Computed values

formula  space group  functional  result
InTeBr  P21/c, no. 14  r2SCAN+rVV10  density 5.14 g/cm³; cohesive energy 2.90 eV/atom
InAu  P63/mmc, no. 194  r²SCAN  net moment 0.00 μB/atom
Ra3Au2  R-3m  r²SCAN  volume 47.9 Å³/atom
Be2Pt2IrNd  Pmma, no. 51  r2SCAN+rVV10  spin polarisation of the current, negative for the minority spin 0.0 %; root-mean-square Fermi velocity 6.87 10⁵ m/s; lowest plasma frequency of any direction 3.52 eV; resistivity times mean free path 13.3 10⁻¹⁶ Ω m²; resistivity times mean free path, along the best axis 7.4 10⁻¹⁶ Ω m²; resistivity times mean free path, along the worst axis 23.3 10⁻¹⁶ Ω m²